Calculated properties

| compound | symmetry | method | remark | maximum zone-center phonon frequency (no LO-TO splitting) [cm⁻¹] |
|---|---|---|---|---|
| TiMo3S6Se2 | Cm | PET-MAD-S 1.6+D3(BJ) (machine-learned potential) | without LO-TO splitting | 411 |
| InBP2 | P3m1 | GGA-PBE | without LO-TO splitting | 693 |
| MnNiS2 | R-3m | LDA | without LO-TO splitting | 299 |
| InGa2P2As | Imm2 | PET-OMat-S (machine-learned potential) | without LO-TO splitting | 348 |
| NiZnSn2 | P-3m1 | PET-OMat-S (machine-learned potential) | without LO-TO splitting | 222 |
| ZrSiC2 | R3m | PET-OMat-S (machine-learned potential) | without LO-TO splitting | 750 |
| ordered Cd0.8Hg0.2S | R3m | GGA-PBE | without LO-TO splitting | 280 |
| RuPd2NiGe2 | P-4m2 | PET-OMat-S (machine-learned potential) | without LO-TO splitting | 274 |
| Sn2Si3C2Ge3 | R3m | PET-MAD-S 1.6 (machine-learned potential) | without LO-TO splitting | 735 |
| BeVMn | Ama2 | MACE-MPA-0 (machine-learned potential) | without LO-TO splitting | 610 |
| CaMg2I6 | C2/m | MACE-MPA-0+D3(BJ) (machine-learned potential) | without LO-TO splitting | 254 |
| In4AlP3As2 | R3m | GGA-PBEsol | without LO-TO splitting | 424 |